Q: What does r²SCAN give for Co diffusion along the Σ19 (331)[1-10] symmetric tilt grain boundary in fcc Cu (remark: this method missed its lab check)?
A: The segregation energy from its most stable site in bulk Cu (negative if bound) is -0.01 eV.